DFT results

Formula, Case, Theory, Remark, Result
amorphous phase of InGaZnO4 (3 K/ps quench), "Ga atom (bonded to 4 O at 1.82 to 1.89 Å), undefected host, quenched structure no. 7", HSE06 on r²SCAN geometries, such values missed their lab check; a learned potential made the glass, ⁷¹Ga C_Q 16.4 MHz
amorphous SiO2 with 4.1 Si-CH3 per nm², "etch step (*O)3Si(CH3) + HF(g) + NH3(g) → (*O)2SiF(CH3) + *OH + NH3(g) (HF breaking the Si-O back bond, with NH3 as the proton's relay), at the Si that starts bonded to O at 1.62, O at 1.64, O at 1.67 and C at 1.85 Å, whose 1.62 Å bond breaks, 1.45 nm² cell", r²SCAN+rVV10, one patch of a glass that a learned potential made; one site of one small amorphous model, E_HOMO − E_vac of the slab before reaction -7.25 eV; vacuum-aligned LUMO level of the starting slab -1.11 eV